{"compound": "Cs2SbBr6", "space_group": "Fm-3m", "method": "HSEsol", "enthalpy of formation [eV/atom]": -1.2, "experiment": "Cs2SbBr6 (I41/amd): formation enthalpy = -268.3 kcal/mol, or -1.293 eV/atom (298 K)"}
{"compound": "Nb3Ge5", "space_group": "Immm", "system": "spin-paired calculation", "method": "DFT-r2SCAN", "enthalpy of formation [eV/atom]": -0.3}
{"compound": "BePtSe3", "space_group": "Pm", "method": "r2SCAN+rVV10", "enthalpy of formation [eV/atom]": -0.5}
{"compound": "Fe2AlCrO6", "space_group": "Pna21", "method": "r2SCAN+U", "enthalpy of formation [eV/atom]": -2.3}
{"compound": "ZnTa2O5", "space_group": "Pmmm", "method": "DFT-r2SCAN", "enthalpy of formation [eV/atom]": -2.4}
{"compound": "CoInGaO4", "space_group": "R3m", "method": "r2SCAN+U", "enthalpy of formation [eV/atom]": -1.8}
{"compound": "Li3Te2", "space_group": "P4/nmm", "method": "DFT-r2SCAN", "enthalpy of formation [eV/atom]": -1.0}
{"compound": "Ag2HfVO5", "space_group": "P-1", "method": "r2SCAN+U", "enthalpy of formation [eV/atom]": -2.2}
{"compound": "Ti2SiO6", "space_group": "P2", "method": "DFT-r2SCAN", "enthalpy of formation [eV/atom]": -3.2}
{"compound": "Y3CrN5", "space_group": "P4/nmm", "system": "no spin", "method": "DFT-r2SCAN", "enthalpy of formation [eV/atom]": -1.4}
{"compound": "ScMoO2", "space_group": "P21/m", "system": "no spin", "method": "DFT-r2SCAN", "enthalpy of formation [eV/atom]": -2.6}
{"compound": "BiNbSe4", "space_group": "P-1", "method": "r2SCAN+rVV10", "enthalpy of formation [eV/atom]": -0.6}